cyclo[C(CH3)(NCH3)N(CH3)Si] adsorbed on Co(0001)
functional: rev-vdW-DF2
d_Si–N of the adsorbed species: 1.71 Å